r²SCAN gives Li4Tb3SbS8 (space group R-3m) a conduction-band effective mass parallel to the ab plane of 0.56 m_e and a m_e* along c of 0.66 m_e. r²SCAN predicts that As₂ClLu₅O₁₀ (space group C2/m, no. 12) has a mean Bader atomic volume of lutetium of 12.2 Å^3, a mean Bader atomic volume of arsenic of 13.2 Å^3, a mean Bader atomic volume of oxygen of 13.4 Å^3 and a mean Bader atomic volume of chlorine of 25.9 Å^3. r²SCAN gives Co₂InTi₃ (space group P4/mmm, no. 123) a ΔH_f of -0.3 eV/atom. r²SCAN gives ZrMnPt6 (space group P4/mmm) an electronic density of states N(E_F) with SO coupling of 0.69 per eV per atom and an E_coh (SOC) of 5.76 eV/atom. r²SCAN gives Ga₃RuV₁₂ (space group Pmmm, no. 47) a principal component of the electric field gradient at the ruthenium site of -1.78 ×10²¹ V/m², a Ru-site field-gradient asymmetry parameter of 0.25, a magnitude of the Ru quadrupole coupling constant of 19.8 MHz and a highest nuclear quadrupole resonance frequency of ruthenium of 5.86 MHz. HSE06 predicts that Na2SrV2O7 (space group R32) has a calculated band-gap energy of 5.2 eV. r²SCAN gives magnesium sulfide (space group R3m, no. 160) a shear modulus μ of 21.1 GPa, a Young modulus of 56.6 GPa, a Poisson's ratio σ of 0.34, a density of 2.06 g cm⁻³, a bulk modulus under hydrostatic loading of 59.7 GPa and an A_U of 0.11. As measured, MgS (Fm-3m) has a bulk modulus of 78.9 GPa. As measured, MgS (cubic, Fm-3m) has a density of 2.68 g/cm³ (theoretical density). r²SCAN predicts that Ac₂BaH₈ (space group Immm, no. 71) has an average volume per atom of 14 Å3/atom. r²SCAN+rVV10 predicts that C₁₁H₁₂BrClN₂O₂ (space group P-1, no. 2) has a mean Bader atomic volume of carbon of 9.9 Å^3, a mean Bader atomic volume of hydrogen of 5.0 Å^3, a mean Bader atomic volume of oxygen of 18.5 Å^3, a mean Bader atomic volume of nitrogen of 12.9 Å^3, a mean Bader atomic volume of bromine of 36.3 Å^3 and a mean Bader atomic volume of chlorine of 33.6 Å^3. r²SCAN shifted to the HSE06 gap gives Ba₂HgO₆Te (space group C2/m, no. 12) an index of refraction for b-polarized light (589 nm) of 2.16, an index of refraction at 589 nm for light polarized perpendicular to the ab-plane of 2.18 and a refractive index along the a axis at 589 nm of 2.24. r²SCAN gives BaGaPd (space group Pbcm, no. 57) a DOS at E_F of 0.39 per eV per atom. r²SCAN+rVV10 gives Br₆PuTl₂ (space group P-31m, no. 162) a largest spin magnetic moment in an atom-centered sphere of 4.05 Bohr magnetons.